First-principles data

Within r2SCAN+rVV10, monoclinic NbSbO5 in P21/c (treated as non-magnetic) is found to have a calculated bandgap energy of 1.9 eV.
trigonal manganese rhodium sulfide Mn2Rh2S5 in P3m1 was studied in r2SCAN+rVV10, where its calculated bandgap energy equals 0.3 eV.